the gas-phase dissociation LaMe → La + CH3
functional: ωB97M-V//ωB97X-D3(BJ)
remark: not checked against measurements; an atom's spin-orbit lowering may be too small
bond dissociation energy (BDE) at 0 K: 2.67 eV

gas-phase dissociation Zn(tBu)2 → Zn(tBu) + tBu
functional: r2SCAN-D4//ωB97X-D3(BJ)
remark: not checked against measurements
bond dissociation energy (BDE) at 0 K: 2.08 eV

splitting of a free AlH(NH2) molecule into neutral Al(NH2) and H fragments
functional: r2SCAN-D4//ωB97X-D3(BJ)
remark: not checked against measurements
bond dissociation energy (BDE) at 0 K: 1.99 eV

splitting of a free SiHClI molecule into neutral SiHCl and I fragments
functional: B2GP-PLYP-D3(BJ)//ωB97X-D3(BJ)
remark: not checked against measurements
bond dissociation energy (BDE) at 0 K: 1.97 eV

splitting of a free HfF4(CO) molecule into neutral HfF3(CO) and F fragments
functional: r2SCAN-D4//ωB97X-D3(BJ)
remark: not checked against measurements
bond dissociation energy (BDE) at 0 K: 6.33 eV

removal of C2H4 from gaseous SnCl2(C2H4) to leave SnCl2
functional: CCSD(T)//ωB97X-D3(BJ)
remark: not checked against measurements
bond dissociation energy (BDE) at 0 K: 0.30 eV

gas-phase dissociation InCl3(OMe2) → InCl2(OMe2) + Cl
functional: r2SCAN-D4//ωB97X-D3(BJ)
remark: not checked against measurements
bond dissociation energy (BDE) at 0 K: 3.89 eV

the gas-phase dissociation GaHCl → GaH + Cl
functional: CCSD(T)//ωB97X-D3(BJ)
remark: not checked against measurements
bond dissociation energy (BDE) at 0 K: 2.84 eV

gas-phase dissociation C6HF5 → C6HF4 (SMILES Fc1[c]cc(F)c(F)c1F) + F, parent molecule: pentafluorobenzene
functional: r2SCAN-D4//ωB97X-D3(BJ)
remark: not checked against measurements
bond dissociation energy (BDE) at 0 K: 5.17 eV

removal of NiPr2 from gaseous SiH3(NiPr2) to leave SiH3
functional: PBE0-D3(BJ)//ωB97X-D3(BJ)
remark: not checked against measurements
bond dissociation energy (BDE) at 0 K: 3.54 eV

LaS → La + S (gas phase)
functional: CCSD(T)//ωB97X-D3(BJ)
remark: not checked against measurements; includes a large, rough spin-orbit shift; spin-contaminated; an atom's spin-orbit lowering may be too small
bond dissociation energy (BDE) at 0 K: 5.70 eV

gas-phase dissociation BMe3(NH3) → BMe2(NH3) + CH3
functional: CCSD(T)//ωB97X-D3(BJ)
remark: not checked against measurements
bond dissociation energy (BDE) at 0 K: 4.15 eV

removal of SH from gaseous SiCl2(SH) to leave SiCl2
functional: B2GP-PLYP-D3(BJ)//ωB97X-D3(BJ)
remark: not checked against measurements
bond dissociation energy (BDE) at 0 K: 2.03 eV

removal of OH from gaseous Sr(OH)2 to leave Sr(OH)
functional: CCSD(T)//ωB97X-D3(BJ)
remark: not checked against measurements
bond dissociation energy (BDE) at 0 K: 4.47 eV

gas-phase dissociation acac → CH3C(O)CHCO + CH3, parent molecule: the neutral radical of the acetylacetonato ligand
functional: CCSD(T)//ωB97X-D3(BJ)
remark: not checked against measurements
bond dissociation energy (BDE) at 0 K: 1.22 eV

the gas-phase dissociation CF2Br → CFBr + F
functional: PBE0-D3(BJ)//ωB97X-D3(BJ)
remark: not checked against measurements
bond dissociation energy (BDE) at 0 K: 4.21 eV

gas-phase dissociation GaF3(OMe2) → GaF3 + Me2O
functional: ωB97M-V//ωB97X-D3(BJ)
remark: not checked against measurements
bond dissociation energy (BDE) at 0 K: 1.29 eV

gas-phase dissociation TiCp(OH)2 → TiCp(OH) + OH
functional: B2GP-PLYP-D3(BJ)//ωB97X-D3(BJ)
remark: not checked against measurements
bond dissociation energy (BDE) at 0 K: 4.86 eV

the gas-phase dissociation SnH2(NH2) → SnH(NH2) + H
functional: CCSD(T)//ωB97X-D3(BJ)
remark: not checked against measurements
bond dissociation energy (BDE) at 0 K: 1.44 eV

splitting of a free VO(NH2)3 molecule into neutral V(NH2)3 and O fragments
functional: r2SCAN-D4//ωB97X-D3(BJ)
remark: not checked against measurements
bond dissociation energy (BDE) at 0 K: 6.81 eV

gas-phase dissociation SiH3CH2SiH2Me → SiH2Me + CH2SiH3, parent molecule: 1,3-disilabutane
functional: CCSD(T)//ωB97X-D3(BJ)
remark: not checked against measurements
bond dissociation energy (BDE) at 0 K: 3.79 eV

gas-phase dissociation InMe(vinyl) → InMe + C2H3
functional: ωB97M-V//ωB97X-D3(BJ)
remark: not checked against measurements
bond dissociation energy (BDE) at 0 K: 1.46 eV

splitting of a free GaHCl2 molecule into neutral GaHCl and Cl fragments
functional: CCSD(T)//ωB97X-D3(BJ)
remark: not checked against measurements
bond dissociation energy (BDE) at 0 K: 4.36 eV

removal of SiH3O from gaseous SiF3(OSiH3) to leave SiF3
functional: PBE0-D3(BJ)//ωB97X-D3(BJ)
remark: not checked against measurements
bond dissociation energy (BDE) at 0 K: 5.90 eV

gas-phase dissociation AsPhCl2 → AsPhCl + Cl
functional: ωB97M-V//ωB97X-D3(BJ)
remark: not checked against measurements
bond dissociation energy (BDE) at 0 K: 3.19 eV

splitting of a free GaCl2(OCH2CF3) molecule into neutral GaCl(OCH2CF3) and Cl fragments
functional: r2SCAN-D4//ωB97X-D3(BJ)
remark: not checked against measurements
bond dissociation energy (BDE) at 0 K: 4.17 eV

the gas-phase dissociation SnMe2I → SnMeI + CH3
functional: CCSD(T)//ωB97X-D3(BJ)
remark: not checked against measurements
bond dissociation energy (BDE) at 0 K: 1.37 eV

removal of OH from gaseous ZrF(OH)2 to leave ZrF(OH)
functional: B2GP-PLYP-D3(BJ)//ωB97X-D3(BJ)
remark: not checked against measurements; a ground state's spin is unsure
bond dissociation energy (BDE) at 0 K: 5.77 eV

the gas-phase dissociation BiF5 → BiF4 + F
functional: CCSD(T)//ωB97X-D3(BJ)
remark: not checked against measurements
bond dissociation energy (BDE) at 0 K: 2.96 eV

the gas-phase dissociation ZrCl(OH)3 → Zr(OH)3 + Cl
functional: PBE0-D3(BJ)//ωB97X-D3(BJ)
remark: not checked against measurements
bond dissociation energy (BDE) at 0 K: 5.09 eV

gas-phase dissociation MoF5(NHMe) → MoF4(NHMe) + F
functional: PBE0-D3(BJ)//ωB97X-D3(BJ)
remark: not checked against measurements
bond dissociation energy (BDE) at 0 K: 3.18 eV

gas-phase dissociation TeMe → Te + CH3
functional: ωB97M-V//ωB97X-D3(BJ)
remark: not checked against measurements
bond dissociation energy (BDE) at 0 K: 2.27 eV